Computed values

Within AMSET without the carriers' screening of phonons (r2SCAN's bands fitted to HSE06's, with spin-orbit coupling), chalcopyrite CuBSe2 is found to have a polar optical phonon (POP) fraction of intrinsic electron scattering at 600 K of 91 %, a ratio of the maximum n-type power factor along the best axis to the worst-axis power factor at the same carrier concentration (AMSET, 600 K) of 1.3, a peak n-type thermoelectric power factor S²σ at 600 K along the most favorable axis, from AMSET of 49.5 μW/(cm K²), an n-type electrical conductivity from AMSET at a carrier density of 10¹⁹ cm⁻³ and T = 600 K of 150 S/cm and a μn from AMSET at 600 K and 10¹⁹ electrons/cm³ of 93 cm2/V·s.
Within AMSET without the carriers' screening of phonons (r2SCAN's bands fitted to HSE06's, with spin-orbit coupling), Cu2ZnSiSe2S2 in C2 is found to have a polar optical phonon (POP) fraction of intrinsic electron scattering at 600 K of 94 %, a ratio of the maximum n-type power factor along the best axis to the worst-axis power factor at the same carrier concentration (AMSET, 600 K) of 1.2, a peak n-type thermoelectric power factor S²σ at 600 K along the most favorable axis, from AMSET of 6.1 μW/(cm K²), an n-type electrical conductivity from AMSET at a carrier density of 10¹⁹ cm⁻³ and T = 600 K of 149 S/cm and a μn from AMSET at 600 K and 10¹⁹ electrons/cm³ of 93 cm2/V·s.
Sn3S4 in C2/m was studied in AMSET without the carriers' screening of phonons (r2SCAN's bands fitted to HSE06's, with spin-orbit coupling), where its polar optical phonon (POP) fraction of intrinsic electron scattering at 600 K equals 96 %, its ratio of the maximum n-type power factor along the best axis to the worst-axis power factor at the same carrier concentration (AMSET, 600 K) equals 3.9, its peak n-type thermoelectric power factor S²σ at 600 K along the most favorable axis, from AMSET equals 14.8 μW/(cm K²), its n-type electrical conductivity from AMSET at a carrier density of 10¹⁹ cm⁻³ and T = 600 K equals 112 S/cm and its μn from AMSET at 600 K and 10¹⁹ electrons/cm³ equals 70 cm2/V·s.
Within AMSET without the carriers' screening of phonons (r2SCAN's bands fitted to HSE06's, with spin-orbit coupling), Hg2ZnTe2S in Cmc2_1 is found to have a polar optical phonon (POP) fraction of intrinsic electron scattering at 600 K of 97 %, a ratio of the maximum n-type power factor along the best axis to the worst-axis power factor at the same carrier concentration (AMSET, 600 K) of 1.2, a peak n-type thermoelectric power factor S²σ at 600 K along the most favorable axis, from AMSET of 4.6 μW/(cm K²), an n-type electrical conductivity from AMSET at a carrier density of 10¹⁹ cm⁻³ and T = 600 K of 391 S/cm and a μn from AMSET at 600 K and 10¹⁹ electrons/cm³ of 244 cm2/V·s.
Within AMSET without the carriers' screening of phonons (r2SCAN's bands fitted to HSE06's, with spin-orbit coupling), Bi2GeTe4 in R-3m is found to have a polar optical phonon (POP) fraction of intrinsic electron scattering at 600 K of 94 %, a ratio of the maximum n-type power factor along the best axis to the worst-axis power factor at the same carrier concentration (AMSET, 600 K) of 2.3, a peak n-type thermoelectric power factor S²σ at 600 K along the most favorable axis, from AMSET of 23.3 μW/(cm K²), an n-type electrical conductivity from AMSET at a carrier density of 10¹⁹ cm⁻³ and T = 600 K of 221 S/cm and a μn from AMSET at 600 K and 10¹⁹ electrons/cm³ of 102 cm2/V·s.
ordered BeGe0.5Si0.5P2 in I-4 was studied in AMSET without the carriers' screening of phonons (r2SCAN's bands fitted to HSE06's, with spin-orbit coupling), where its polar optical phonon (POP) fraction of intrinsic electron scattering at 600 K equals 95 %, its ratio of the maximum n-type power factor along the best axis to the worst-axis power factor at the same carrier concentration (AMSET, 600 K) equals 1.6, its peak n-type thermoelectric power factor S²σ at 600 K along the most favorable axis, from AMSET equals 30.6 μW/(cm K²), its n-type electrical conductivity from AMSET at a carrier density of 10¹⁹ cm⁻³ and T = 600 K equals 149 S/cm and its μn from AMSET at 600 K and 10¹⁹ electrons/cm³ equals 93 cm2/V·s.
Within AMSET without the carriers' screening of phonons (r2SCAN's bands fitted to HSE06's, with spin-orbit coupling), Sc3InSe6 in R3 is found to have a polar optical phonon (POP) fraction of intrinsic electron scattering at 600 K of 99 %, a ratio of the maximum n-type power factor along the best axis to the worst-axis power factor at the same carrier concentration (AMSET, 600 K) of 3.4, a peak n-type thermoelectric power factor S²σ at 600 K along the most favorable axis, from AMSET of 14.4 μW/(cm K²), an n-type electrical conductivity from AMSET at a carrier density of 10¹⁹ cm⁻³ and T = 600 K of 9 S/cm and a μn from AMSET at 600 K and 10¹⁹ electrons/cm³ of 6 cm2/V·s.
AuSbS in Pca21 was studied in AMSET without the carriers' screening of phonons (r2SCAN's bands fitted to HSE06's, with spin-orbit coupling), where its polar optical phonon (POP) fraction of intrinsic electron scattering at 600 K equals 92 %, its ratio of the maximum n-type power factor along the best axis to the worst-axis power factor at the same carrier concentration (AMSET, 600 K) equals 1.9, its peak n-type thermoelectric power factor S²σ at 600 K along the most favorable axis, from AMSET equals 32.3 μW/(cm K²), its n-type electrical conductivity from AMSET at a carrier density of 10¹⁹ cm⁻³ and T = 600 K equals 165 S/cm and its μn from AMSET at 600 K and 10¹⁹ electrons/cm³ equals 103 cm2/V·s.
Within AMSET without the carriers' screening of phonons (r2SCAN's bands fitted to HSE06's, with spin-orbit coupling), LaHfSbO6 in P312 is found to have a polar optical phonon (POP) fraction of intrinsic electron scattering at 600 K of 99 %, a ratio of the maximum n-type power factor along the best axis to the worst-axis power factor at the same carrier concentration (AMSET, 600 K) of 1.3, a peak n-type thermoelectric power factor S²σ at 600 K along the most favorable axis, from AMSET of 1.5 μW/(cm K²), an n-type electrical conductivity from AMSET at a carrier density of 10¹⁹ cm⁻³ and T = 600 K of 12 S/cm and a μn from AMSET at 600 K and 10¹⁹ electrons/cm³ of 7 cm2/V·s.
Within AMSET without the carriers' screening of phonons (r2SCAN's bands fitted to HSE06's, with spin-orbit coupling), BiCd2O2(AsO4) in Cmc2_1 is found to have a polar optical phonon (POP) fraction of intrinsic electron scattering at 600 K of 97 %, a ratio of the maximum n-type power factor along the best axis to the worst-axis power factor at the same carrier concentration (AMSET, 600 K) of 16.9, a peak n-type thermoelectric power factor S²σ at 600 K along the most favorable axis, from AMSET of 8.4 μW/(cm K²), an n-type electrical conductivity from AMSET at a carrier density of 10¹⁹ cm⁻³ and T = 600 K of 3 S/cm and a μn from AMSET at 600 K and 10¹⁹ electrons/cm³ of 2 cm2/V·s.
Within AMSET without the carriers' screening of phonons (r2SCAN's bands fitted to HSE06's, with spin-orbit coupling), Bi2AsS2 in C2/m is found to have a polar optical phonon (POP) fraction of intrinsic electron scattering at 600 K of 93 %, a ratio of the maximum n-type power factor along the best axis to the worst-axis power factor at the same carrier concentration (AMSET, 600 K) of 18.0, a peak n-type thermoelectric power factor S²σ at 600 K along the most favorable axis, from AMSET of 28.9 μW/(cm K²), an n-type electrical conductivity from AMSET at a carrier density of 10¹⁹ cm⁻³ and T = 600 K of 106 S/cm and a μn from AMSET at 600 K and 10¹⁹ electrons/cm³ of 40 cm2/V·s.
Cs2Te3 in Cmc2_1 was studied in AMSET without the carriers' screening of phonons (r2SCAN's bands fitted to HSE06's, with spin-orbit coupling), where its polar optical phonon (POP) fraction of intrinsic electron scattering at 600 K equals 91 %, its ratio of the maximum n-type power factor along the best axis to the worst-axis power factor at the same carrier concentration (AMSET, 600 K) equals 76.6, its peak n-type thermoelectric power factor S²σ at 600 K along the most favorable axis, from AMSET equals 12.7 μW/(cm K²), its n-type electrical conductivity from AMSET at a carrier density of 10¹⁹ cm⁻³ and T = 600 K equals 32 S/cm and its μn from AMSET at 600 K and 10¹⁹ electrons/cm³ equals 20 cm2/V·s.
Within AMSET without the carriers' screening of phonons (r2SCAN's bands fitted to HSE06's, with spin-orbit coupling), ilmenite-type CuVO3 in R-3 is found to have a polar optical phonon (POP) fraction of intrinsic electron scattering at 600 K of 89 %, a ratio of the maximum n-type power factor along the best axis to the worst-axis power factor at the same carrier concentration (AMSET, 600 K) of 3.3, a peak n-type thermoelectric power factor S²σ at 600 K along the most favorable axis, from AMSET of 13.3 μW/(cm K²), an n-type electrical conductivity from AMSET at a carrier density of 10¹⁹ cm⁻³ and T = 600 K of 3 S/cm and a μn from AMSET at 600 K and 10¹⁹ electrons/cm³ of 2 cm2/V·s.
Within AMSET without the carriers' screening of phonons (r2SCAN's bands fitted to HSE06's, with spin-orbit coupling), Ag2MgSiTe4 in I-42m is found to have a polar optical phonon (POP) fraction of intrinsic electron scattering at 600 K of 92 %, a ratio of the maximum n-type power factor along the best axis to the worst-axis power factor at the same carrier concentration (AMSET, 600 K) of 2.6, a peak n-type thermoelectric power factor S²σ at 600 K along the most favorable axis, from AMSET of 9.2 μW/(cm K²), an n-type electrical conductivity from AMSET at a carrier density of 10¹⁹ cm⁻³ and T = 600 K of 136 S/cm and a μn from AMSET at 600 K and 10¹⁹ electrons/cm³ of 85 cm2/V·s.
Ag2InGaSe4 in I-4 was studied in AMSET without the carriers' screening of phonons (r2SCAN's bands fitted to HSE06's, with spin-orbit coupling), where its polar optical phonon (POP) fraction of intrinsic electron scattering at 600 K equals 94 %, its ratio of the maximum n-type power factor along the best axis to the worst-axis power factor at the same carrier concentration (AMSET, 600 K) equals 1.0, its peak n-type thermoelectric power factor S²σ at 600 K along the most favorable axis, from AMSET equals 5.2 μW/(cm K²), its n-type electrical conductivity from AMSET at a carrier density of 10¹⁹ cm⁻³ and T = 600 K equals 264 S/cm and its μn from AMSET at 600 K and 10¹⁹ electrons/cm³ equals 165 cm2/V·s.
Within AMSET without the carriers' screening of phonons (r2SCAN's bands fitted to HSE06's, with spin-orbit coupling), BaCu2GeSe4 in P3_121 is found to have a polar optical phonon (POP) fraction of intrinsic electron scattering at 600 K of 92 %, a ratio of the maximum n-type power factor along the best axis to the worst-axis power factor at the same carrier concentration (AMSET, 600 K) of 1.3, a peak n-type thermoelectric power factor S²σ at 600 K along the most favorable axis, from AMSET of 10.4 μW/(cm K²), an n-type electrical conductivity from AMSET at a carrier density of 10¹⁹ cm⁻³ and T = 600 K of 60 S/cm and a μn from AMSET at 600 K and 10¹⁹ electrons/cm³ of 37 cm2/V·s.
Within AMSET without the carriers' screening of phonons (r2SCAN's bands fitted to HSE06's, with spin-orbit coupling), Ba2ZnS3 in Pnma is found to have a polar optical phonon (POP) fraction of intrinsic electron scattering at 600 K of 99 %, a ratio of the maximum n-type power factor along the best axis to the worst-axis power factor at the same carrier concentration (AMSET, 600 K) of 7.6, a peak n-type thermoelectric power factor S²σ at 600 K along the most favorable axis, from AMSET of 6.4 μW/(cm K²), an n-type electrical conductivity from AMSET at a carrier density of 10¹⁹ cm⁻³ and T = 600 K of 13 S/cm and a μn from AMSET at 600 K and 10¹⁹ electrons/cm³ of 8 cm2/V·s.
ordered SrSe0.5S0.5 in R-3m was studied in AMSET without the carriers' screening of phonons (r2SCAN's bands fitted to HSE06's, with spin-orbit coupling), where its polar optical phonon (POP) fraction of intrinsic electron scattering at 600 K equals 99 %, its ratio of the maximum n-type power factor along the best axis to the worst-axis power factor at the same carrier concentration (AMSET, 600 K) equals 1.0, its peak n-type thermoelectric power factor S²σ at 600 K along the most favorable axis, from AMSET equals 8.1 μW/(cm K²), its n-type electrical conductivity from AMSET at a carrier density of 10¹⁹ cm⁻³ and T = 600 K equals 18 S/cm and its μn from AMSET at 600 K and 10¹⁹ electrons/cm³ equals 11 cm2/V·s.
Within AMSET without the carriers' screening of phonons (r2SCAN's bands fitted to HSE06's, with spin-orbit coupling), KCu2NbSe4 in Ama2 is found to have a polar optical phonon (POP) fraction of intrinsic electron scattering at 600 K of 97 %, a ratio of the maximum n-type power factor along the best axis to the worst-axis power factor at the same carrier concentration (AMSET, 600 K) of 11.2, a peak n-type thermoelectric power factor S²σ at 600 K along the most favorable axis, from AMSET of 4.1 μW/(cm K²), an n-type electrical conductivity from AMSET at a carrier density of 10¹⁹ cm⁻³ and T = 600 K of 2 S/cm and a μn from AMSET at 600 K and 10¹⁹ electrons/cm³ of 1 cm2/V·s.
Within AMSET without the carriers' screening of phonons (r2SCAN's bands fitted to HSE06's, with spin-orbit coupling), pyrite-type MgSe2 in Pa-3 is found to have a polar optical phonon (POP) fraction of intrinsic electron scattering at 600 K of 96 %, a ratio of the maximum n-type power factor along the best axis to the worst-axis power factor at the same carrier concentration (AMSET, 600 K) of 1.0, a peak n-type thermoelectric power factor S²σ at 600 K along the most favorable axis, from AMSET of 17.3 μW/(cm K²), an n-type electrical conductivity from AMSET at a carrier density of 10¹⁹ cm⁻³ and T = 600 K of 17 S/cm and a μn from AMSET at 600 K and 10¹⁹ electrons/cm³ of 11 cm2/V·s.
Within AMSET without the carriers' screening of phonons (r2SCAN's bands fitted to HSE06's, with spin-orbit coupling), ordered Mg0.25Cd0.75Se in P-43m is found to have a polar optical phonon (POP) fraction of intrinsic electron scattering at 600 K of 96 %, a ratio of the maximum n-type power factor along the best axis to the worst-axis power factor at the same carrier concentration (AMSET, 600 K) of 1.0, a peak n-type thermoelectric power factor S²σ at 600 K along the most favorable axis, from AMSET of 3.5 μW/(cm K²), an n-type electrical conductivity from AMSET at a carrier density of 10¹⁹ cm⁻³ and T = 600 K of 130 S/cm and a μn from AMSET at 600 K and 10¹⁹ electrons/cm³ of 81 cm2/V·s.
K2Mg2Si2O7 in P-31m was studied in AMSET without the carriers' screening of phonons (r2SCAN's bands fitted to HSE06's, with spin-orbit coupling), where its polar optical phonon (POP) fraction of intrinsic electron scattering at 600 K equals 98 %, its ratio of the maximum n-type power factor along the best axis to the worst-axis power factor at the same carrier concentration (AMSET, 600 K) equals 1.0, its peak n-type thermoelectric power factor S²σ at 600 K along the most favorable axis, from AMSET equals 1.5 μW/(cm K²), its n-type electrical conductivity from AMSET at a carrier density of 10¹⁹ cm⁻³ and T = 600 K equals 18 S/cm and its μn from AMSET at 600 K and 10¹⁹ electrons/cm³ equals 11 cm2/V·s.
Within AMSET without the carriers' screening of phonons (r2SCAN's bands fitted to HSE06's, with spin-orbit coupling), wurtzite CdTe is found to have a polar optical phonon (POP) fraction of intrinsic electron scattering at 600 K of 95 %, a ratio of the maximum n-type power factor along the best axis to the worst-axis power factor at the same carrier concentration (AMSET, 600 K) of 1.2, a peak n-type thermoelectric power factor S²σ at 600 K along the most favorable axis, from AMSET of 5.0 μW/(cm K²), an n-type electrical conductivity from AMSET at a carrier density of 10¹⁹ cm⁻³ and T = 600 K of 265 S/cm and a μn from AMSET at 600 K and 10¹⁹ electrons/cm³ of 166 cm2/V·s.
Ca9Sn3O2 in P-3m1 was studied in AMSET without the carriers' screening of phonons (r2SCAN's bands fitted to HSE06's, with spin-orbit coupling), where its polar optical phonon (POP) fraction of intrinsic electron scattering at 600 K equals 97 %, its ratio of the maximum n-type power factor along the best axis to the worst-axis power factor at the same carrier concentration (AMSET, 600 K) equals 1.0, its peak n-type thermoelectric power factor S²σ at 600 K along the most favorable axis, from AMSET equals 17.3 μW/(cm K²), its n-type electrical conductivity from AMSET at a carrier density of 10¹⁹ cm⁻³ and T = 600 K equals 222 S/cm and its μn from AMSET at 600 K and 10¹⁹ electrons/cm³ equals 138 cm2/V·s.
HgIn2S4 thiospinel was studied in AMSET without the carriers' screening of phonons (r2SCAN's bands fitted to HSE06's, with spin-orbit coupling), where its polar optical phonon (POP) fraction of intrinsic electron scattering at 600 K equals 98 %, its ratio of the maximum n-type power factor along the best axis to the worst-axis power factor at the same carrier concentration (AMSET, 600 K) equals 1.0, its peak n-type thermoelectric power factor S²σ at 600 K along the most favorable axis, from AMSET equals 3.1 μW/(cm K²), its n-type electrical conductivity from AMSET at a carrier density of 10¹⁹ cm⁻³ and T = 600 K equals 175 S/cm and its μn from AMSET at 600 K and 10¹⁹ electrons/cm³ equals 110 cm2/V·s.
Within AMSET without the carriers' screening of phonons (r2SCAN's bands fitted to HSE06's, with spin-orbit coupling), ZnGa2S4 in P-42m is found to have a polar optical phonon (POP) fraction of intrinsic electron scattering at 600 K of 96 %, a ratio of the maximum n-type power factor along the best axis to the worst-axis power factor at the same carrier concentration (AMSET, 600 K) of 1.1, a peak n-type thermoelectric power factor S²σ at 600 K along the most favorable axis, from AMSET of 3.9 μW/(cm K²), an n-type electrical conductivity from AMSET at a carrier density of 10¹⁹ cm⁻³ and T = 600 K of 68 S/cm and a μn from AMSET at 600 K and 10¹⁹ electrons/cm³ of 42 cm2/V·s.
beta-NaGaO2 was studied in AMSET without the carriers' screening of phonons (r2SCAN's bands fitted to HSE06's, with spin-orbit coupling), where its polar optical phonon (POP) fraction of intrinsic electron scattering at 600 K equals 89 %, its ratio of the maximum n-type power factor along the best axis to the worst-axis power factor at the same carrier concentration (AMSET, 600 K) equals 1.0, its peak n-type thermoelectric power factor S²σ at 600 K along the most favorable axis, from AMSET equals 1.7 μW/(cm K²), its n-type electrical conductivity from AMSET at a carrier density of 10¹⁹ cm⁻³ and T = 600 K equals 22 S/cm and its μn from AMSET at 600 K and 10¹⁹ electrons/cm³ equals 14 cm2/V·s.
Cu2CdSiSe3S in Cm was studied in AMSET without the carriers' screening of phonons (r2SCAN's bands fitted to HSE06's, with spin-orbit coupling), where its polar optical phonon (POP) fraction of intrinsic electron scattering at 600 K equals 94 %, its ratio of the maximum n-type power factor along the best axis to the worst-axis power factor at the same carrier concentration (AMSET, 600 K) equals 1.1, its peak n-type thermoelectric power factor S²σ at 600 K along the most favorable axis, from AMSET equals 5.7 μW/(cm K²), its n-type electrical conductivity from AMSET at a carrier density of 10¹⁹ cm⁻³ and T = 600 K equals 178 S/cm and its μn from AMSET at 600 K and 10¹⁹ electrons/cm³ equals 111 cm2/V·s.
BaYCuS3 in Cmcm was studied in AMSET without the carriers' screening of phonons (r2SCAN's bands fitted to HSE06's, with spin-orbit coupling), where its polar optical phonon (POP) fraction of intrinsic electron scattering at 600 K equals 99 %, its ratio of the maximum n-type power factor along the best axis to the worst-axis power factor at the same carrier concentration (AMSET, 600 K) equals 3.5, its peak n-type thermoelectric power factor S²σ at 600 K along the most favorable axis, from AMSET equals 6.3 μW/(cm K²), its n-type electrical conductivity from AMSET at a carrier density of 10¹⁹ cm⁻³ and T = 600 K equals 16 S/cm and its μn from AMSET at 600 K and 10¹⁹ electrons/cm³ equals 10 cm2/V·s.
Within AMSET without the carriers' screening of phonons (r2SCAN's bands fitted to HSE06's, with spin-orbit coupling), Hf2N2S in Immm is found to have a polar optical phonon (POP) fraction of intrinsic electron scattering at 600 K of 93 %, a ratio of the maximum n-type power factor along the best axis to the worst-axis power factor at the same carrier concentration (AMSET, 600 K) of 2.6, a peak n-type thermoelectric power factor S²σ at 600 K along the most favorable axis, from AMSET of 26.3 μW/(cm K²), an n-type electrical conductivity from AMSET at a carrier density of 10¹⁹ cm⁻³ and T = 600 K of 20 S/cm and a μn from AMSET at 600 K and 10¹⁹ electrons/cm³ of 12 cm2/V·s.
Tl2Cu2ZrTe4 in C222 was studied in AMSET without the carriers' screening of phonons (r2SCAN's bands fitted to HSE06's, with spin-orbit coupling), where its polar optical phonon (POP) fraction of intrinsic electron scattering at 600 K equals 97 %, its ratio of the maximum n-type power factor along the best axis to the worst-axis power factor at the same carrier concentration (AMSET, 600 K) equals 1.7, its peak n-type thermoelectric power factor S²σ at 600 K along the most favorable axis, from AMSET equals 8.1 μW/(cm K²), its n-type electrical conductivity from AMSET at a carrier density of 10¹⁹ cm⁻³ and T = 600 K equals 21 S/cm and its μn from AMSET at 600 K and 10¹⁹ electrons/cm³ equals 13 cm2/V·s.
elpasolite Cs2AgBiCl6 was studied in AMSET without the carriers' screening of phonons (r2SCAN's bands fitted to HSE06's, with spin-orbit coupling), where its polar optical phonon (POP) fraction of intrinsic electron scattering at 600 K equals 94 %, its ratio of the maximum n-type power factor along the best axis to the worst-axis power factor at the same carrier concentration (AMSET, 600 K) equals 1.0, its peak n-type thermoelectric power factor S²σ at 600 K along the most favorable axis, from AMSET equals 2.1 μW/(cm K²), its n-type electrical conductivity from AMSET at a carrier density of 10¹⁹ cm⁻³ and T = 600 K equals 3 S/cm and its μn from AMSET at 600 K and 10¹⁹ electrons/cm³ equals 2 cm2/V·s.